- CsK3Au2Sb2 [Pm, no. 6]: r²SCAN avg. distance from Sb to its 2 NNs 2.660 angstrom
- InAlB2Sb3P [Pmm2]: r²SCAN avg. distance from Sb to its 2 NNs 2.396 angstrom
- SrSb3 [C2/m, no. 12]: r²SCAN avg. distance from Sb to its 2 NNs 2.831 angstrom
- K4Pb2BiSb3 [Cm]: r²SCAN avg. distance from Sb to its 2 NNs 2.935 angstrom, avg. distance from Bi to its 2 NNs 3.007 angstrom